Compound; Symmetry; System; Theory; Computed band-gap energy [eV]
Li3Cd2Cl7; P-1; -; r2SCAN+rVV10; 4.32
GaTh₃; #63; -; DFT-PBE; 0.00
Cs₂TeS₂; #36; start: r²SCAN; GW (G0W0@r2SCAN); 2.76
FeCu₂Ca₃N₄; #47; -; DFT-r2SCAN; 0.00
ZnMg₂TeO₆; #73; -; DFT-r2SCAN; 2.20
PbBiHg2F7; Cmcm; -; DFT-HSE06; 3.47
Ti₁₂Hg₇Sr₅O₃₆; #2; -; DFT-r2SCAN; 2.24
BiY₃O₄Cl₄; #25; -; DFT-HSE06; 5.25